Computed values

GGA-PBEsol predicts that the cobalt gallium germanide CoGaGe [P4/nmm] has a bulk modulus of 136 GPa. r²SCAN gives SrCaTiO4 [Cmcm] (on the lattice of SrCaGeO4) a bulk modulus of 185 GPa.